{"formula": "excess Ni atom in non-crystalline GeSe", "case": "charge -1, Fermi level at mid-gap, mean over cells' lowest sites", "xc": "DD-PBE0 on r2SCAN geometries", "remark": "not checked against measurements; a learned potential made the glass", "solution energy (against a free Ni atom) [eV]": -4.17}